DFT results

With PBE0@PBE, we obtain for a nanosheet of InGaS2 (uniaxial ε = -0.5% along the shortest lattice translation) an EA of 3.8 eV.
Calculations on a nanosheet of tungsten telluride (in-plane εxx = εyy = +1.5%) with DFT-LDA yield an EA of 4.0 eV.
With HSE06@PBE, we obtain for a nanosheet of CaSnO2 (in-plane εxx = εyy = +0.8%) an EA of 1.8 eV.
Calculations on a nanosheet of antimony(III) telluride (uniaxial ε = +1.6% along the shortest lattice translation) with DFT (PBEsol) yield an EA of 4.4 eV.
With DFT-LDA, we obtain for a nanosheet of Pb2Sn2I7Br (remark: doubtful) an EA of 4.4 eV.
Calculations on a sheet of In3Se2S with HSE06@PBE (remark: doubtful) yield an EA of 4.3 eV.
With PBE+D3, we obtain for a nanosheet of Bi2SeS2 an EA of 3.8 eV.
With PBE0@PBE, we obtain for a nanosheet of WSTe (in-plane εxx = εyy = +0.5%) (remark: doubtful) an EA of 2.6 eV.
With HSE06@PBE, we obtain for a nanosheet of In2TeSe (in-plane εxx = εyy = -2%) (remark: doubtful) an EA of 3.9 eV.
With r2SCAN+SOC, we obtain for a sheet of InScS3 (remark: doubtful) an EA of 4.6 eV.
With PBE+D3, we obtain for a nanosheet of Ga2SeS (in-plane εxx = εyy = +4%) (remark: doubtful) an EA of 4.3 eV.
With r2SCAN meta-GGA, we obtain for a sheet of HfSnS2Se2 (+1% uniaxial strain along a shortest lattice vector) (remark: doubtful) an EA of 6.1 eV.
With DFT (PBEsol), we obtain for a nanosheet of SrBiSe2F (at the lattice parameters of SrBiS2F) an EA of 4.2 eV.
Calculations on a sheet of HfSe2 (+0.5% biaxial strain in its plane) with DFT (PBE) yield an EA of 5.6 eV.
Calculations on a nanosheet of Sn3PbS2Se2 (in-plane εxx = εyy = +1.5%) with DFT (PBEsol) (remark: doubtful) yield an EA of 3.2 eV.
Calculations on a nanosheet of WSeTe (in-plane εxx = εyy = +0.8%) with DFT (PBE) (remark: doubtful) yield an EA of 4.0 eV.
Calculations on a nanosheet of SnGeO4 with DFT (PBE) yield an EA of 5.6 eV.
Calculations on a nanosheet of ScSnSbSe4 with r2SCAN meta-GGA (remark: doubtful) yield an EA of 4.1 eV.
With r2SCAN+SOC, we obtain for a nanosheet of Mo2Te3S (remark: doubtful) an EA of 3.8 eV.
Calculations on a nanosheet of GeSb2S2Te2 with rSCAN (remark: doubtful) yield an EA of 5.0 eV.
With PW91, we obtain for a sheet of PbTiCl3I3 (+1.6% biaxial strain in its plane) (remark: doubtful) an EA of 4.8 eV.
Calculations on a sheet of MoSTe with DFT (PBEsol) (remark: doubtful) yield an EA of 3.4 eV.
With PBE0@PBE, we obtain for a sheet of PtTe2 (+1.5% uniaxial strain along a shortest lattice vector) an EA of 3.8 eV.
Calculations on a nanosheet of Ga6TeSe2S3 with r2SCAN meta-GGA (remark: doubtful) yield an EA of 3.9 eV.
Calculations on a sheet of GeBiInTe4 with DFT-LDA (remark: doubtful) yield an EA of 5.1 eV.
With DFT (PBE), we obtain for a sheet of MoS2 (+3% uniaxial strain along a shortest lattice vector, other dimensions held) an EA of 4.5 eV.
Calculations on a nanosheet of HfSSe with HSE06@PBE yield an EA of 4.6 eV.
With r2SCAN meta-GGA, we obtain for a nanosheet of CdHgBr4 (ΔL/L0 = +3.2% along the in-plane direction orthogonal to a shortest lattice vector, other dimensions clamped) an EA of 4.9 eV.
With DFT (PBEsol), we obtain for a nanosheet of HfTiS2Se2 (in-plane εxx = εyy = +1.5%) an EA of 5.5 eV.
With DFT (PBEsol), we obtain for a nanosheet of hafnium disulphide (in-plane εxx = εyy = +3%) an EA of 5.0 eV.
With HSE06@PBE, we obtain for a nanosheet of Sn2Ge2S3Te (remark: doubtful) an EA of 4.1 eV.
With DFT (PBEsol), we obtain for a nanosheet of zirconium diselenide an EA of 5.2 eV.